SrCaTiSnO6 (Pmmm, #47) by DFT-LDA (remark: doubtful: it includes the strain energy of another functional's geometry) → enthalpy of mixing ΔH_mix from the P4/mmm end members Sr2TiSnO6 and Ca2TiSnO6 0.914 meV per atom